Simulation summary

- CdInPSe (space group R3m), -4.5% uniaxial strain along [0001]: r2SCAN meta-GGA lattice constant a 4.284 Å, lattice constant c 20.11 Å, density 5.255 g/cm³, mean distance to the nearest neighbour 2.547 Å, shortest distance from P to its first shell of neighbours 2.507 Å, longest distance from P to its first shell of neighbours 2.558 Å
- Mg2LaZn2 (space group I4/mmm): r2SCAN meta-GGA lattice constant a 4.371 Å, lattice constant c 12.02 Å, density 4.602 g/cm³, mean distance to the nearest neighbour 2.787 Å, shortest distance from Mg to its first shell of neighbours 2.805 Å, longest distance from Mg to its first shell of neighbours 3.091 Å
- alpha-BeO, [1-100] axis strained uniaxially by +3.6%: r2SCAN meta-GGA lattice constant a 2.763 Å, lattice constant c 4.353 Å, density 2.951 g/cm³, mean distance to the nearest neighbour 1.651 Å, shortest distance from O to its first shell of neighbours 1.651 Å, longest distance from O to its first shell of neighbours 1.682 Å [experimental value: unstrained BeO (P63mc): a = 2.68, c = 4.35 Å (room temperature or extrapolated to static limit), density = 3 g/cm³ (fiber)]
- NbPd2 (space group Immm): r2SCAN meta-GGA lattice constant a 2.827 Å, lattice constant b 3.928 Å, lattice constant c 8.415 Å, density 10.87 g/cm³, mean distance to the nearest neighbour 2.795 Å